- cubic boron phosphide, S replacing P (S_P), defect charge of +1: r2SCAN off-centre shift of sulfur relative to the lattice site 0.00 Å
- 4H-SiC in P63mc, S on C's site, 4H polytype, hexagonal (h) C site, charge +2: r2SCAN off-centre shift of sulfur relative to the lattice site 0.01 Å
- cubic boron nitride, S replacing N (S_N), defect charge of +1: r2SCAN off-centre shift of sulfur relative to the lattice site 0.00 Å
- wurtzite zinc oxide in No. 186, S replacing O (S_O), neutral charge state: r2SCAN off-centre shift of sulfur relative to the lattice site 0.03 Å